Computed values

Si–B–O–N glass (37.8 at.% Si, 4.7 at.% B, 7.5 at.% O and 50.1 at.% N) | DFT-r2SCAN (remark: a learned potential made the glass) | static dielectric constant 7.378
amorphous Al73Mg27 oxide | DFT-r2SCAN (remark: a learned potential made the glass) | static dielectric constant 8.040
Y–Zr–O glass (21 at.% Y, 15.8 at.% Zr and 63.2 at.% O) | DFT-r2SCAN (remark: a learned potential made the glass) | static dielectric constant 21.972
Hf–Sr–O glass (31.5 at.% Hf, 2.7 at.% Sr and 65.8 at.% O) | DFT-r2SCAN (remark: a learned potential made the glass) | static dielectric constant 17.808